Al3Ga3As4P2 [Cm] by PET-OMAD-S+D3(BJ) (machine-learned potential) -> shear modulus (Hill average) 38.18 GPa, Young's modulus (Hill average) 98.10 GPa, Poisson's ratio (Hill average) 0.285, Vickers hardness (empirical estimate) 5.765 GPa, longitudinal speed of sound in a polycrystal 5.473 km/s, transverse speed of sound in a polycrystal 3.003 km/s
Ge5SnN8 [Pm] by PET-MAD-S 1.6 (machine-learned potential) -> shear modulus (Hill average) 67.14 GPa, Young's modulus (Hill average) 176.1 GPa
LaAs [F-43m, #216] by RPBE -> shear modulus (Hill average) 5.03 GPa, Young's modulus (Hill average) 14.48 GPa, energy relative to the rocksalt structure 422.6 meV/atom
PdPt2Co9 [P4/mmm, #123] by EAM (force field) -> shear modulus (Hill average) 56.43 GPa, Young's modulus (Hill average) 153.9 GPa, elastic constant C11 226.5 GPa, elastic constant C12 169.4 GPa, elastic constant C13 169.6 GPa, elastic constant C33 225.9 GPa
AlAgTi [P3m1, #156] by DFT-r2SCAN -> shear modulus (Hill average) 44.76 GPa, Young's modulus (Hill average) 118.1 GPa, elastic constant C11 186.1 GPa, elastic constant C12 69.30 GPa, elastic constant C13 65.16 GPa, elastic constant C33 206.3 GPa
Fe4LiNaO6 [P-3m1, #164] by MACE-MPA-0 (machine-learned potential) -> shear modulus (Hill average) 45.49 GPa, Young's modulus (Hill average) 122.2 GPa, elastic constant C11 228.5 GPa, elastic constant C12 117.1 GPa, elastic constant C13 77.29 GPa, elastic constant C33 188.4 GPa
SnSi5 [Imm2, #44] by GFN1-xTB (tight binding) -> shear modulus (Hill average) 39.69 GPa, Young's modulus (Hill average) 102.9 GPa, Poisson's ratio (Hill average) 0.297, Vickers hardness (empirical estimate) 5.993 GPa, longitudinal speed of sound in a polycrystal 6.672 km/s, transverse speed of sound in a polycrystal 3.588 km/s
Co3Pd [Pm-3m, #221] by EAM (force field) -> shear modulus (Hill average) 58.64 GPa, Young's modulus (Hill average) 158.2 GPa, elastic constant C11 215.0 GPa, elastic constant C12 154.1 GPa, elastic constant C44 90.76 GPa, Poisson's ratio (Hill average) 0.349
Ge [P43212, #96] by PET-MAD-S 1.6 (machine-learned potential) -> shear modulus (Hill average) 42.20 GPa, Young's modulus (Hill average) 101.3 GPa, energy relative to the lonsdaleite structure 185.3 meV/atom, Poisson's ratio (Hill average) 0.200, Vickers hardness (empirical estimate) 6.372 GPa, longitudinal speed of sound in a polycrystal 4.412 km/s; vs expt.: Ge (Fd-3m): shear modulus = 54.6 GPa, Poisson's ratio = 0.28, microindentation hardness = 800 kgf/mm² (single crystal), longitudinal speed of sound = 5.41 km/s; Ge (diamond, Fd-3m): Young's modulus = 136 GPa (isotropic polycrystal average)
Al2CTe [R3m, #160] by rev-vdW-DF2 -> shear modulus (Hill average) 40.75 GPa, Young's modulus (Hill average) 101.1 GPa, elastic constant C11 167.0 GPa, elastic constant C12 36.74 GPa, elastic constant C13 22.15 GPa, elastic constant C33 106.5 GPa
Al2NP [R3m, #160] by DFT-PBEsol -> shear modulus (Hill average) 36.94 GPa, Young's modulus (Hill average) 98.56 GPa, elastic constant C11 126.8 GPa, elastic constant C12 54.58 GPa, elastic constant C13 83.26 GPa, elastic constant C33 271.9 GPa
ordered Ti0.5Zr0.5C [P4/mmm, #123], cell parameters taken from TiTaC2 by SevenNet-0 (machine-learned potential) -> shear modulus (Hill average) 176.6 GPa, Young's modulus (Hill average) 444.4 GPa, elastic constant C11 527.9 GPa, elastic constant C12 286.0 GPa, elastic constant C13 84.22 GPa, elastic constant C33 792.8 GPa
zinc blende Si0.5Ge0.5 by GFN1-xTB (tight binding) -> shear modulus (Hill average) 38.94 GPa, Young's modulus (Hill average) 99.84 GPa, elastic constant C11 114.2 GPa, elastic constant C12 57.39 GPa, elastic constant C44 48.12 GPa
Co3HfP2 [P6/mmm, #191] by MACE-MPA-0 (machine-learned potential) -> shear modulus (Hill average) 103.6 GPa, Young's modulus (Hill average) 270.1 GPa, elastic constant C11 372.4 GPa, elastic constant C12 160.2 GPa, elastic constant C13 145.1 GPa, elastic constant C33 423.8 GPa
1T-HfS2 [P-3m1] by PBE+D3(BJ) -> shear modulus (Hill average) 29.14 GPa, Young's modulus (Hill average) 70.66 GPa, elastic constant C11 146.2 GPa, elastic constant C12 27.22 GPa, elastic constant C13 9.08 GPa
hexagonal diamond Sn by GFN1-xTB (tight binding) -> shear modulus (Hill average) 20.73 GPa, Young's modulus (Hill average) 55.55 GPa, elastic constant C11 88.09 GPa, elastic constant C12 46.43 GPa, elastic constant C13 39.28 GPa, elastic constant C33 94.28 GPa; vs expt.: Sn (tetragonal, I41/amd): Young's modulus = 49.9 GPa; Sn (β (tetragonal), I41/amd): shear modulus = 20.6 GPa